DFT results

Formula, Space group, experimental value, Theory, Remark, Energy of formation [eV/atom]
Ga2Se3S2, Cm, -, r2SCAN, -, -0.48
ordered Rb0.6Li0.4I, Immm, -, PBEsol, -, -1.53
MgZn2InGaO6, Pm, -, LDA, -, -2.16
antiferroelectric PZO, -, -, PBEsol, -, -2.54
Sr2Ni3Pd3Sn, P1, -, BLYP, -, -0.35
AgCu2Al2In2, Amm2, -, HSE06, -, 0.07
Pb2SnSTeSe, Cmcm, -, LAK, doubtful: it includes the strain energy of another functional's geometry, -0.46
LaYSeS, R3m, -, mBEEF, doubtful: it includes the strain energy of another functional's geometry, -2.13
MnPd10, C2/m, -, HSE06, doubtful: it includes the strain energy of another functional's geometry, -0.24
Na3TaS4, I-42m, -, r2SCAN+SOC, doubtful: it includes the strain energy of another functional's geometry, -1.33
rubidium perrhenate, I41/a, formation enthalpy = -1102.9 kJ/mol (298 K), SevenNet-0 (machine-learned potential), -, -1.93
Hf2WSi2, P4/mbm, -, SevenNet-l3i5 (machine-learned potential), -, -0.70
V4Co2Ni3, Fmm2, -, N12, doubtful: it includes the strain energy of another functional's geometry, -0.10
Ca3Ni2Ga4, C2/m, -, PBEsol, -, -0.46
HfSb3, Cmcm, -, PET-OMat-S (machine-learned potential), -, -0.23
Ti2PdSiGe, Pmc21, -, HSE06, -, -0.78
Sr4Li4CuAg3O8, Pm, -, SevenNet-0 (machine-learned potential), -, -1.61
ordered La2Rh2In0.5Ga0.5, C2/m, -, SevenNet-l3i5 (machine-learned potential), -, -0.80
V8Ru, I4/mmm, -, PBEsol, -, -0.16
Na5AuBr3Cl, Cm, -, HSE06, -, -1.43
RhSb3S8, R-3m, -, LDA, doubtful: it includes the strain energy of another functional's geometry, -0.36
Fe2Ni3Cu, P4/mmm, -, HSE06, doubtful: it includes the strain energy of another functional's geometry, -0.08
Ir2CoNiRh2Al8, Imm2, -, PBEsol, -, -0.76
Co8Si, I4/mmm, -, AM05, doubtful: it includes the strain energy of another functional's geometry, -0.13